Computed values

LAK on r²SCAN geometries run on amorphous InGaZnO4 of low density (5.53 g/cm³), In atom (bonded to 5 O at 2.04 to 2.23 Å), defect-free, quenched sample 8 (remark: such values missed their lab check, which had only other elements; a learned potential made the glass; the sign means little, as η is near 1) finished: C_Q (e²qQ/h) of ¹¹⁵In = 244 MHz